Calculated properties

formula; symmetry; theory; powder SHG coefficient [pm/V]; largest nonlinear optical coefficient d with fundamental and second harmonic polarised in the same direction [pm/V]; Miller's delta [pm/V]
InGaSiF6; P3m1, trigonal; DFT (r2SCAN); 1.02; 2.17; 0.159